{"compound": "oxygen difluoride", "space_group": "Aea2", "method": "BSE on r²SCAN", "F K-edge linear dichroism [Mb]": 4.06, "redshift of the first fluorine K-edge peak from the conduction band onset by the Bethe-Salpeter equation [eV]": 9.0}